Simulation summary

Calculations on YCrI6 [C2] with r2SCAN+U+rVV10 yield a single-layer ionisation potential of 6.49 eV, a monolayer EA of 4.98 eV, a net moment μ_net of the free-standing layer of 3 μB per formula unit, a layer thickness between outermost atomic planes of 3.31 Å, an interlayer spacing in the crystal of 6.81 Å and a shortest interlayer contact of 4.13 Å.

With r2SCAN+rVV10, we obtain for copper tungsten sulfide [P-42m] a single-layer ionisation potential of 5.87 eV, a monolayer EA of 4.10 eV, a layer thickness between outermost atomic planes of 2.58 Å, a lattice strain on going from bulk to free-standing monolayer of 0.0 %, an interlayer spacing in the crystal of 5.19 Å and a shortest interlayer contact of 3.67 Å.

With r2SCAN+rVV10, we obtain for TlS2O6F2 [P-3] a single-layer ionisation potential of 7.01 eV, a monolayer EA of 6.46 eV, a net moment μ_net of the free-standing layer of 1 μB per formula unit, a layer thickness between outermost atomic planes of 6.68 Å, a lattice strain on going from bulk to free-standing monolayer of 0.2 % and an interlayer spacing in the crystal of 7.16 Å.

With r2SCAN+rVV10, we obtain for MgSrAsI [R-3m] a single-layer ionisation potential of 6.10 eV, a monolayer EA of 3.93 eV, a layer thickness between outermost atomic planes of 11.24 Å, a lattice strain on going from bulk to free-standing monolayer of 0.0 %, an interlayer spacing in the crystal of 14.67 Å and a shortest interlayer contact of 4.30 Å.